Simulation summary

With WC, we obtain for a (0001) film of Pt2In3 (about 11 Å thick) an electronic density of states near the Fermi level (within about 0.2 eV) of 0.337 states/eV per atom.

Calculations on chalcopyrite GaAlAs<sub>2</sub> with DFT (LDA) (remark: doubtful: it includes the strain energy of another functional's geometry) yield a formation energy from the elements of -0.4 eV/atom.

Calculations on germanium substituting for aluminum (GeAl) (next to 6 Al, 4 Ni and 4 Ru) in tetragonal RuRhNiAl<sub>3</sub> in P4mm, #99 (1-in-12 replacement) with DFT-r2SCAN yield an electronic density of states near the Fermi level (within about 0.4 eV) of 0.283 states/eV per atom.

Calculations on monoclinic TaW<sub>2</sub>Mo<sub>8</sub>(110) in C2/m, #12 (film thickness 8.3 Å) with DFT-HSE06 (remark: doubtful: it includes the strain energy of another functional's geometry) yield a γ<sub>surf</sub> of 3.6 J/m^2.